DFT results

We ran r2SCAN + spin-orbit coupling on TaFe2Pd9 in P4/mmm and found that its magnetocrystalline anisotropy constant is 0.087 MJ/m³ and its MAE is 0.048 meV per magnetic atom. When monoclinic CsAu(NH3) in C2/c, No. 15 is calculated with r2SCAN meta-GGA, the EFG Vzz (Au) is 16.9 ×10²¹ V/m² and the asymmetry parameter of the electric field gradient at Au is 0.65. When Cu on Ga's site in amorphous Ga2O3 (mean over sites) is calculated with HSE06 hybrid DFT (remark: this method failed its lab check; a learned potential made the glass), the (-1/0) thermodynamic transition level above the valence band edge is 1.50 eV and the (-1/0) thermodynamic transition level below the conduction band edge is 2.25 eV. We ran r2SCAN meta-GGA on SrFeO2Br in C2/m and found that its T_MFA is 501 K and its ΘCW is -500 K.